Computed values

Formula	System	Functional	Remark	Result
amorphous InGaZnO$_4$ (a-InGaZnO$_4$)	O atom (bonded to 1 Ga and 2 Zn; to 1 Ga and 3 Zn without the defect; 2.69 Å from the defect) at an O vacancy holding two H (charge +2; as one H on metal and a hydroxyl; the missing O was bonded to 1 In, 1 Ga and 1 Zn; nearest metals Ga at 1.8 Å, In at 2.4 Å, Zn at 2.5 Å, Zn at 3.0 Å and Ga at 3.6 Å)	HSE06 on r²SCAN geometries	such values missed their lab check; a learned potential made the glass	NQCC C_Q for ¹⁷O 4.10 MHz
amorphous In2O3	O atom (bonded to 3 In; 3.09 Å from the defect) at an O vacancy (charge 0; the missing O was bonded to 4 In; nearest metals In at 1.6 Å, In at 1.8 Å, In at 2.2 Å, In at 2.5 Å and In at 3.6 Å)	DFT-r2SCAN	such values missed their lab check; a learned potential made the glass	NQCC C_Q for ¹⁷O -2.36 MHz; asymmetry parameter of the nuclear quadrupole interaction 0.82
amorphous multicomponent oxide with In, Ga and Zn cations in a mole ratio of 2:1:2	O atom (bonded to 1 In, 1 Ga and 2 Zn; 3.69 Å from the defect) at interstitial H (charge +1; as a hydroxyl; nearest metals In at 2.5 Å, In at 2.7 Å, In at 2.8 Å, Zn at 2.8 Å and In at 2.9 Å)	DFT-r2SCAN	such values missed their lab check; a learned potential made the glass; includes a lasting rearrangement of the glass	NQCC C_Q for ¹⁷O -3.81 MHz; asymmetry parameter of the nuclear quadrupole interaction 0.48
amorphous multicomponent oxide with In, Ga and Zn cations in a mole ratio of 2:3:1	O atom (bonded to 2 In and 1 Ga at 1.86 to 2.12 Å), defect-free, quenched sample 2	HSE06 on r²SCAN geometries	such values missed their lab check; a learned potential made the glass	NQCC C_Q for ¹⁷O 5.46 MHz
amorphous In-Ga-Zn oxide (In:Ga:Zn = 2:1:3)	O atom (bonded to 1 In, 1 Ga and 2 Zn at 1.90 to 2.38 Å), defect-free, quenched sample 2	DFT-r2SCAN	such values missed their lab check; a learned potential made the glass	NQCC C_Q for ¹⁷O -2.92 MHz; asymmetry parameter of the nuclear quadrupole interaction 0.60
amorphous multicomponent oxide with In, Ga and Zn cations in a mole ratio of 2:1:1	O atom (bonded to 2 In, 1 Ga and 1 Zn at 1.96 to 2.16 Å), defect-free, quenched sample 2	HSE06 on r²SCAN geometries	such values missed their lab check; a learned potential made the glass	NQCC C_Q for ¹⁷O -2.50 MHz
amorphous In-Zn oxide (In:Zn = 1:1)	O atom (bonded to 3 In and 1 Zn; 2.51 Å from the defect) at interstitial H (charge -1; as H on metal; nearest metals Zn at 1.7 Å, In at 1.8 Å, Zn at 2.7 Å, Zn at 2.8 Å and Zn at 2.8 Å)	HSE06 on r²SCAN geometries	such values missed their lab check; a learned potential made the glass; usually not the lowest form at this charge	NQCC C_Q for ¹⁷O -1.66 MHz
amorphous multicomponent oxide with In, Ga and Zn cations in a mole ratio of 10:1:1	O atom (bonded to 4 In at 2.17 to 2.41 Å), defect-free, quenched sample 2	DFT-r2SCAN	such values missed their lab check; a learned potential made the glass	NQCC C_Q for ¹⁷O -2.74 MHz; asymmetry parameter of the nuclear quadrupole interaction 0.33
amorphous In-Ga-Zn oxide (In:Ga:Zn = 5:1:6)	O atom (bonded to 2 In, 1 Ga and 1 Zn; 3.12 Å from the defect) at interstitial H (charge -1; as a hydroxyl; nearest metals Zn at 2.4 Å, Zn at 2.5 Å, In at 2.5 Å, Zn at 2.5 Å and In at 2.9 Å)	LAK on r²SCAN geometries	such values missed their lab check; a learned potential made the glass; metals trap two of the electrons, and in HSE06 such forms are almost never as stable as charge +1; includes a lasting rearrangement of the glass; the sign means little, as η is near 1	NQCC C_Q for ¹⁷O -1.87 MHz
amorphous InZnO_x (In/Zn = 5/1)	O atom (bonded to 4 In; 4.00 Å from the defect) at an O vacancy (charge 0; the missing O was bonded to 3 In; nearest metals In at 1.9 Å, In at 2.5 Å, In at 2.5 Å, In at 3.1 Å and In at 3.3 Å)	LAK on r²SCAN geometries	such values missed their lab check; a learned potential made the glass; it may ionize in a larger cell	NQCC C_Q for ¹⁷O 2.50 MHz
amorphous InGaO_x (In/Ga = 1/1)	O atom (bonded to 3 In and 1 Ga at 1.85 to 2.24 Å), defect-free, quenched sample 1	LAK on r²SCAN geometries	such values missed their lab check; a learned potential made the glass	NQCC C_Q for ¹⁷O 4.37 MHz
amorphous In-Ga oxide (In:Ga = 3:1)	O atom (bonded to 2 In and 1 Ga at 1.83 to 2.17 Å) (the lower in coupling of 2 such), defect-free, quenched sample 2	r²SCAN with semicore states	such values missed their lab check; a learned potential made the glass	NQCC C_Q for ¹⁷O 4.61 MHz
amorphous multicomponent oxide with In, Ga and Zn cations in a mole ratio of 4:1:1	O atom (bonded to 2 In and 1 Zn; 2.73 Å from the defect) at an O vacancy holding one H (charge +1; as H on metal; the missing O was bonded to 3 In and 1 Zn; nearest metals In at 2.0 Å, In at 2.2 Å, Zn at 2.3 Å, In at 2.4 Å and Zn at 3.2 Å)	DFT-r2SCAN	such values missed their lab check; a learned potential made the glass	NQCC C_Q for ¹⁷O 5.20 MHz; asymmetry parameter of the nuclear quadrupole interaction 0.46
amorphous multicomponent oxide with In, Ga and Zn cations in a mole ratio of 3:1:2	O atom (bonded to 3 In; 3.99 Å from the defect) at an O vacancy (charge 0; the missing O was bonded to 2 In, 1 Ga and 1 Zn; nearest metals Ga at 1.5 Å, In at 1.9 Å, Zn at 2.0 Å, In at 2.6 Å and Ga at 3.0 Å)	HSE06 on r²SCAN geometries	such values missed their lab check; a learned potential made the glass	NQCC C_Q for ¹⁷O 4.97 MHz
amorphous GaZnO_x (Ga/Zn = 1/5)	O atom (bonded to 1 Ga and 3 Zn; 2.88 Å from the defect) at interstitial H (charge -1; as H on metal; nearest metals Zn at 1.6 Å, Zn at 1.8 Å, Zn at 2.6 Å, Ga at 2.9 Å and Zn at 3.2 Å)	DFT-r2SCAN	such values missed their lab check; a learned potential made the glass; usually not the lowest form at this charge	NQCC C_Q for ¹⁷O -2.46 MHz; asymmetry parameter of the nuclear quadrupole interaction 0.72
amorphous multicomponent oxide with In, Ga and Zn cations in a mole ratio of 2:2:1	O atom (bonded to 1 In, 2 Ga and 1 Zn; 3.75 Å from the defect) at interstitial H (charge +1; as a hydroxyl; nearest metals Zn at 2.4 Å, Zn at 2.4 Å, In at 2.7 Å, In at 3.4 Å and Ga at 3.5 Å)	HSE06 on r²SCAN geometries	such values missed their lab check; a learned potential made the glass	NQCC C_Q for ¹⁷O 2.99 MHz
amorphous Ga2O3	O atom (bonded to 3 Ga; 3.13 Å from the defect) at interstitial H (charge -1; as a hydroxyl; nearest metals Ga at 2.3 Å, Ga at 2.5 Å, Ga at 2.6 Å, Ga at 2.9 Å and Ga at 3.2 Å)	HSE06 on r²SCAN geometries	such values missed their lab check; a learned potential made the glass; metals trap two of the electrons, and in HSE06 such forms are almost never as stable as charge +1; includes a lasting rearrangement of the glass	NQCC C_Q for ¹⁷O 6.52 MHz
amorphous multicomponent oxide with In, Ga and Zn cations in a mole ratio of 1:1:4	O atom (bonded to 1 In and 3 Zn; 3.93 Å from the defect) at interstitial H (charge -1; as H on metal; nearest metals Zn at 1.6 Å, Zn at 2.0 Å, Zn at 2.5 Å, Zn at 2.7 Å and Zn at 3.1 Å)	LAK on r²SCAN geometries	such values missed their lab check; a learned potential made the glass; usually not the lowest form at this charge	NQCC C_Q for ¹⁷O 2.00 MHz
amorphous In-Ga-Zn oxide (In:Ga:Zn = 3:2:1)	O atom (bonded to 2 In and 2 Ga at 1.98 to 2.19 Å), defect-free, quenched sample 1	DFT-r2SCAN	such values missed their lab check; a learned potential made the glass	NQCC C_Q for ¹⁷O 3.25 MHz; asymmetry parameter of the nuclear quadrupole interaction 0.53
amorphous GaZnO_x (Ga/Zn = 1/2)	O atom (bonded to 1 Ga and 2 Zn at 1.81 to 1.98 Å), defect-free, quenched sample 1	r²SCAN with semicore states	such values missed their lab check; a learned potential made the glass; the sign means little, as η is near 1	NQCC C_Q for ¹⁷O 4.16 MHz
amorphous GaZnO_x (Ga/Zn = 1/1)	O atom (neighbours Ga at 1.84 Å (which has 4 O), Ga at 1.96 Å (5 O), Zn at 2.02 Å (4 O); 1.92 Å from the defect) at an O vacancy (charge +2; the missing O was bonded to 2 Ga and 1 Zn; nearest metals Ga at 1.9 Å, Ga at 2.0 Å, Zn at 2.2 Å, Zn at 3.1 Å and Ga at 3.2 Å)	HSE06 on r²SCAN geometries	such values missed their lab check; a learned potential made the glass	NQCC C_Q for ¹⁷O 5.60 MHz; asymmetry parameter of the nuclear quadrupole interaction 0.75
amorphous multicomponent oxide with In, Ga and Zn cations in a mole ratio of 1:1:2	O atom (bonded to 1 In and 2 Ga; 2.85 Å from the defect) at interstitial H (charge +1; as a hydroxyl; nearest metals Ga at 2.3 Å, Zn at 2.4 Å, Ga at 2.7 Å, Zn at 2.9 Å and Ga at 3.6 Å)	HSE06 on r²SCAN geometries	such values missed their lab check; a learned potential made the glass	NQCC C_Q for ¹⁷O 6.17 MHz
amorphous InGaO_x (In/Ga = 1/2)	O atom (bonded to 1 In and 2 Ga; 3.46 Å from the defect) at interstitial H (charge +1; as a hydroxyl; nearest metals Ga at 2.4 Å, Ga at 2.5 Å, In at 2.6 Å, In at 2.9 Å and In at 3.1 Å)	DFT-r2SCAN	such values missed their lab check; a learned potential made the glass	NQCC C_Q for ¹⁷O 5.38 MHz; asymmetry parameter of the nuclear quadrupole interaction 0.20
amorphous GaZnO_x (Ga/Zn = 5/1)	O atom (bonded to 2 Ga and 1 Zn at 1.86 to 1.99 Å), defect-free, quenched sample 2	r²SCAN with semicore states	such values missed their lab check; a learned potential made the glass	NQCC C_Q for ¹⁷O 5.54 MHz